Calculated properties

Compound & Space group & Case & Method & Remark & Quadrupole coupling eQVzz/h of ²⁷Al [MHz] \\
\hline
alpha-aluminum(III) oxide & R3̄c & nitrogen incorporated on the oxygen sublattice (N_O), charge 0, spin 1/2, about C2 symmetry, nucleus: Al with 5 O at 1.84 to 2.02 Å and 1 N at 2.02 Å, 2.02 Å from the atom with the most spin, mean of 2 alike & r2SCAN on HSE06 geometries & the sign means little, as η is near 1 & -2.99 \\